At the rev-vdW-DF2 on r²SCAN+rVV10 geometries level, one HF molecule in borosilicate glass with a 4:15 molar ratio of boron to silicon (model composition Si30B8O72) (at one cell's bottleneck, in a ring of 8 Si and 8 O atoms, centred 1.85 Å from the nearest atom of the undisturbed glass, closest contact H to O 1.63 Å) (remark: not checked against measurements; the glass is a bond-switching model) shows an activation energy for permeation, from the gas phase to the top of the easiest path through the glass of 0.09 eV and a percolation barrier for diffusion through the glass, measured from the deepest site of 0.58 eV. According to PBE0-D3(BJ) on r²SCAN+rVV10 geometries, one triplet O2 molecule in amorphous Si44O66 (SiOₓ, x = 1.5) (at one cell's bottleneck, in a ring of 10 Si and 9 O atoms, centred 2.49 Å from the nearest atom of the undisturbed glass, closest contact O to O 2.65 Å) (remark: not checked against measurements; the glass is a bond-switching model; the search can miss sites where the gas takes an electron or reacts) has an activation energy for permeation, from the gas phase to the top of the easiest path through the glass of 0.10 eV and a percolation barrier for diffusion through the glass, measured from the deepest site of 0.32 eV. According to r²SCAN+rVV10, one CO2 molecule in GeS2 with an amorphous structure (at one cell's bottleneck, centred 2.67 Å from the nearest atom of the undisturbed glass, closest contact C to S 2.88 Å) (remark: not checked against measurements; a learned potential made the glass) has an activation energy for permeation, from the gas phase to the top of the easiest path through the glass of 0.28 eV, a percolation barrier for diffusion through the glass, measured from the deepest site of 0.58 eV and a ZPE-corrected minus uncorrected permeation barrier of 0.03 eV. At the rev-vdW-DF2 on r²SCAN+rVV10 geometries level, one H2O molecule in TiSi2O6 with an amorphous structure (remark: not checked against measurements; a learned potential made the glass; in some cells one of the path's saddles is unconfirmed, so the barrier may be too low, or a lower path may be missing) shows an activation energy for permeation, from the gas phase to the top of the easiest path through the glass (median of 5 cells) of 0.25 eV and an energy barrier for diffusion along the easiest path through the glass (highest point minus lowest-energy site, median of 5 supercells) of 1.19 eV. According to r²SCAN on r²SCAN+rVV10 geometries, one HF molecule in GeO2 with an amorphous structure (remark: not checked against measurements; a learned potential made the glass; in some cells a lower path may be missing, or the gas reacts beyond the saddle, or one of the path's saddles is unconfirmed, so the barrier may be too low) has an activation energy for permeation, from the gas phase to the top of the easiest path through the glass (median of 5 cells) of -0.04 eV and an energy barrier for diffusion along the easiest path through the glass (highest point minus lowest-energy site, median of 5 supercells) of 0.60 eV.